First-principles data

crystal	symmetry	system	method	remark	effective mass of electrons [mₑ]
strontium aluminum niobium oxide (Sr$_{2}$AlNbO$_{6}$)	P4/mmm, tetragonal	ε$_{biax}$ = -3% in the (100) plane, all other strains zero	PW91	doubtful	0.40
Au$_{3}$PS$_{4}$	Pmn2$_{1}$, orthorhombic	-	PBEsol	-	0.44
AuPTe$_{2}$O$_{8}$	P2, monoclinic	-	LDA	doubtful	1.20
pyrargyrite Ag$_{3}$SbS$_{3}$	R3c, rhombohedral	-1.6% (0001) biaxial strain	PW91	-	0.44
Ge$_{4}$S$_{2}$SeTe	Pm, monoclinic	-1% (001) biaxial strain	rev-vdW-DF2	doubtful	0.27
strontium hafnium titanium oxide (Sr$_{2}$HfTiO$_{6}$)	I4/m, tetragonal	-	PBE	doubtful	0.79
ZrCoBi intermetallic	F$\bar{4}$3m, cubic	+3% (110) biaxial strain	r2SCAN	doubtful	1.64
Al3Ta3N8	Pm	+1.5% biaxial strain in the (001) plane	PBEsol	-	1.03
hafnium tungsten oxide (HfWO$_{5}$)	Cm, monoclinic	-0.5% (100) biaxial strain	PBEsol	doubtful	0.62
Sn2BiTaO6	R-3	-	r2SCAN+rVV10	-	0.98
Pb2ZrTiO6	Fm-3m	-	PBEsol	doubtful	0.71
tungsten molybdenum oxide (WMoO$_{6}$)	-	2D slab, +1% equibiaxial in-plane strain	GLLB-SC	-	0.68
GaB3N3P	Pmm2	-	SCAN	doubtful	0.61
scandium gallium aluminum nitride (ScGa$_{4}$Al$_{3}$N$_{8}$)	Pm, monoclinic	-	mBJ	-	0.31
Ca2HfSnO6	Amm2	-	RPBE	-	0.38
W$_{4}$S$_{3}$Se$_{5}$	P3m1, trigonal	-	rev-vdW-DF2	doubtful	0.44